Computed values

- BaGa4O7 (space group P63/m): PBEsol orientationally averaged effective hole mass (harmonic average) 1.719 m₀, arithmetic mean of the Voigt and Reuss shear moduli 65.76 GPa, isotropic Young's modulus in the Voigt–Reuss–Hill (VRH) scheme 170.9 GPa, elastic modulus C11 235.4 GPa, elastic modulus C12 113.4 GPa, elastic modulus C13 80.57 GPa
- MoTe2 (space group P-6m2), sheet, 3 layers: r²SCAN+rVV10 (remark: doubtful) orientationally averaged effective hole mass (harmonic average) 2.390 m₀
- Cs4Pb4I7Cl5 (space group Pm, monoclinic): r2SCAN (remark: doubtful) orientationally averaged effective hole mass (harmonic average) 1.434 m₀
- Ag3VS3Se (space group R3m): PBEsol orientationally averaged effective hole mass (harmonic average) 0.649 m₀, median of the optical transition energies 3.676 eV
- CaCdI4 (space group C2/m, monoclinic), sheet, 2 layers: r²SCAN+D3(BJ)+SOC orientationally averaged effective hole mass (harmonic average) 0.568 m₀
- Sn3ZnO4 (space group Amm2), sheet, 3 layers: BEEF-vdW orientationally averaged effective hole mass (harmonic average) 0.904 m₀
- tellurium disulfide (space group C2, monoclinic): rev-vdW-DF2 (remark: doubtful: it relaxed to a cell whose proportions differ from the given one's by over 8%) orientationally averaged effective hole mass (harmonic average) 0.322 m₀
- La3BiO3 (space group C2/m, monoclinic): PBEsol orientationally averaged effective hole mass (harmonic average) 0.261 m₀
- Sc2GaAlO6 (space group R-3, rhombohedral): PBEsol orientationally averaged effective hole mass (harmonic average) 1.175 m₀, arithmetic mean of the Voigt and Reuss shear moduli 86.23 GPa, isotropic Young's modulus in the Voigt–Reuss–Hill (VRH) scheme 219.8 GPa, elastic modulus C11 357.2 GPa, elastic modulus C12 167.3 GPa, elastic modulus C13 72.52 GPa
- TaSbO5 (space group Pmc21): PBEsol orientationally averaged effective hole mass (harmonic average) 2.000 m₀, arithmetic mean of the Voigt and Reuss shear moduli 68.47 GPa, isotropic Young's modulus in the Voigt–Reuss–Hill (VRH) scheme 181.8 GPa, Γ-point frequency of the computational cell's topmost phonon branch 984.3 1/cm, polycrystalline Poisson's ratio ν (Hill average) 0.328, polycrystalline P-wave velocity 6.366 km/s
- β-silicon nitride: HSE06 orientationally averaged effective hole mass (harmonic average) 0.958 m₀
- Ga2SSe2 (space group Cm, monoclinic): GLLB-SC orientationally averaged effective hole mass (harmonic average) 0.872 m₀
- LiCu3Cl4 (space group I-42m): r2SCAN orientationally averaged effective hole mass (harmonic average) 1.616 m₀, median of the optical transition energies 8.783 eV
- BaCaY4O8 (space group F-43m, cubic): AM05 orientationally averaged effective hole mass (harmonic average) 1.745 m₀, ΔE_mix vs. Fd-3m BaY2O4 and Fd-3m CaY2O4 9.420 meV atom⁻¹
- In3Ga3S2Te4 (space group Cm, monoclinic): MS-PBEl orientationally averaged effective hole mass (harmonic average) 0.645 m₀
- Cu4Cd2HfSnS8 (space group Amm2): r2SCAN orientationally averaged effective hole mass (harmonic average) 0.489 m₀, ΔE_mix vs. I-42m Cu2CdSnS4 and I-42m Cu2CdHfS4 0.583 meV atom⁻¹